LaCo4B (P6/mmm): theory against experiment

Lattice constant a. Calculations give 5.137 Å with PBE, 5.058 Å with PBEsol and 5.159 Å with r2SCAN. In the lab it is 5.172 Å (CeCo4B type, 298 K) and 5.185 Å (CeCo4B type, 298 K).

Net moment. Calculations give 0.54 μB/atom with PBEsol, 0.568 μB/atom with PBE and 0.71 μB/atom with r2SCAN. In the lab it is 0.533 μB (saturation moment per atom, CeCo4B type).

Lattice constant c. Calculations give 6.815 Å with PBE, 6.731 Å with PBEsol and 6.714 Å with r2SCAN. In the lab it is 6.86 Å (CeCo4B type, 298 K), 6.88 Å (CeCo4B type, 298 K) and 6.863 Å (CeCo4B type, 298 K).